zinc-blende GaP (F-43m)
functional: ensemble Monte Carlo (on r²SCAN's valleys corrected by HSE06)
relative decrease in electron velocity between the peak-velocity field and twice that field: 13 %
electron peak velocity v_peak: 0.91 10⁷ cm/s
electric field to reach 90% of the maximum electron drift velocity: 72 kV/cm
Monte Carlo electron mobility along the field: 250 cm2/V·s
average carrier energy for electrons under a 100 kV/cm applied field: 0.139 eV
average electron velocity over the first 50 nm at 100 kV/cm: 0.94 10⁷ cm/s

dibarium trisilicate (No. 14), gap: HSE06, wavelength: 589, thickness: 500
functional: r²SCAN with independent particles and HSE06's gap, where absorption reaches 1 per μm
remark: 0.64 eV above the gap
optical absorption edge taken at α = 1 μm⁻¹: 7.01 eV